Computed values

* AlCu4GaTi2 (P4/mmm): r2SCAN meta-GGA resistivity times mean free path along worst axis 12.9 ×10⁻¹⁶ Ω m²
* Ca3PbS4 (Pmmm): r2SCAN meta-GGA mean Bader charge (Ca) 1.53 e, mean Bader charge (Pb) 1.05 e, mean Bader charge (S) -1.41 e
* Y5Zr3 (Cmmm): r2SCAN meta-GGA formation energy 0.17 eV/atom
* CGaNbTi (P-6m2): r2SCAN meta-GGA bulk modulus 174 GPa
* Au31Mn9 (P4/m): r2SCAN meta-GGA elastic constant (C11) 178 GPa, elastic constant (C12) 115 GPa, elastic constant (C13) 129 GPa, elastic constant (C33) 169 GPa, elastic constant (C44) 50.8 GPa, elastic constant (C66) 31.6 GPa
* AuPd6Pt (P4/mmm): r2SCAN meta-GGA (remark: metallic, and in good metals electrons carry most of the heat) bulk over shear modulus 3.62, longitudinal sound speed 4.30 km/s, transverse sound speed 1.93 km/s, mean sound speed 2.18 km/s, Debye temperature 261 K, minimum lattice thermal conductivity 0.74 W/(m K)
* PRh6Zn5 (Immm): r2SCAN meta-GGA states at the Fermi level per eV per atom of its element (Rh 4d) 0.43, states at the Fermi level per eV per atom of its element (Zn 3d) 0.012, states at the Fermi level per eV per atom of its element (P 3p) 0.14
* KSnS3 (P-1): HSE06 hybrid DFT calculated least direct gap 2.47 eV, calculated band gap with spin-orbit coupling 2.30 eV, calculated least direct gap with spin-orbit coupling 2.48 eV